## CuBe₂GaSe₄ in I4̄2m
r2SCAN meta-GGA results
valence-band separation Ev1 − Ev2: 0.00 eV

## Pd₆Bi in R3̄m
r2SCAN meta-GGA results
imaginary part of the dielectric constant due to interband transitions at 3 eV: 10
imaginary part of the dielectric constant due to interband transitions at 5 eV: 6.0

## Nd₂O₂Te in I4/mmm
r2SCAN meta-GGA results
B/G: 2.03
vl: 4.32 km/s
shear sound velocity: 2.35 km/s
vm: 2.63 km/s
ΘD: 282 K
amorphous limit of the lattice thermal conductivity: 0.65 W/(m·K)

## La2Au4Zn3Al in P-4m2
r2SCAN meta-GGA results
volume-specific absorption cross-section σ_abs/V of a small sphere in H₂O (400–700 nm): 27 μm²/μm³
volume-specific absorption cross-section σ_abs/V of a small sphere in H₂O (700–1350 nm): 4.5 μm²/μm³

## Ba₆Sn₂OS in Fm3̄m
r2SCAN+rVV10 results
L* value: 71
redness (a*): -4
colour coordinate b*: 10
chroma C*: 10

## Zn₂V₂O₇ in P1̄
r2SCAN meta-GGA results
electron density-of-states effective mass: 9.1 m0
effective density of states at the conduction band edge at 300 K: 6.9e+20 per cm³
energy offset of the second conduction band from the first: 0.01 eV
hole effective mass: 3.8 m0
m*_DOS,h: 5.2 m0
effective density of states at the valence band edge at 300 K: 3e+20 per cm³

## MnCu₆Zn₂ in C2/m
r2SCAN meta-GGA results
C46: -2.6 GPa

## Ba₂YBiO₆ in C2/m
r2SCAN + SOC results
VB spin splitting: 0.00 meV
α (VB spin splitting): 0.00 eV Å
conduction-band spin splitting: 0.00 meV
spin-splitting coefficient αCB: 0.00 eV Å

## TaSe4Cl6 in P-1
r2SCAN+rVV10 results
5d orbital population per Ta atom (occupied states): 3.2
4p orbital population per Se atom (occupied states): 3.8
mean energy of the filled selenium 4p states measured from the valence band edge: -3.93 eV
3p orbital population per Cl atom (occupied states): 5.3
mean energy of the filled chlorine 3p states measured from the valence band edge: -3.86 eV

## Mg₂BiSe in R3̄m
r2SCAN meta-GGA results
mean Mg Bader volume: 6.9 Å³
mean Bi Bader volume: 44.9 Å³
mean Se Bader volume: 36.7 Å³

## La₆GaAl in I4/mmm
r2SCAN meta-GGA results
logarithmic volume derivative of the magnetic moment: 1.28
inverse volume compressibility: 33.8 GPa

## V₂MoRh in P4/mmm
r2SCAN meta-GGA results
ρλ along the worst axis: 10.0 ×10⁻¹⁶ Ω m²
current spin polarization: 16 %

## EuIr₂P₂ in P3₂21
HSE06 hybrid DFT results
theoretical band gap Eg: 0.7 eV

## Tl2Np2TiS6 in C2/m
r2SCAN+rVV10 results
Np-projected spin moment magnitude from a calculation with spin-orbit coupling: 3.31 μB
Ti-projected spin moment magnitude from a calculation with spin-orbit coupling: 0.44 μB
total spin moment (SOC included): 7.73 μB per formula unit

## Cs₂TlSbBr₆ in P2₁/c
r2SCAN meta-GGA results
Eg (r2SCAN, no SOC): 1.68 eV

## InSbBr₆ in C2
HSE06 hybrid DFT results
theoretical band gap Eg: 3.0 eV